DFT results

compound & space group & functional & Drude plasma frequency [eV] & r.m.s. Fermi speed [×10⁵ m/s] & ρ·λ [×10⁻¹⁶ Ω m²] & ħω_p,min [eV] & maximum plasma frequency [eV] & best-axis ρλ [×10⁻¹⁶ Ω m²] \\
\hline
Zr3Ru2 & P4/mmm, No. 123 & DFT-r2SCAN & 3.67 & 4.96 & 19.7 & 2.86 & 4.01 & 16.4 \\
Sr3Mg2Ga9 & Immm, No. 71 & DFT-r2SCAN & 4.05 & 6.19 & 20.2 & 3.42 & 4.79 & 16.0 \\
CuAl2 & I41/amd, No. 141 & DFT-r2SCAN & 7.32 & 9.94 & 9.74 & 5.44 & 8.09 & 8.19 \\
Ca2Ir2GaGe3 & Cm, No. 8 & DFT-r2SCAN & 4.23 & 5.85 & 17.0 & 3.33 & 5.55 & 10.5 \\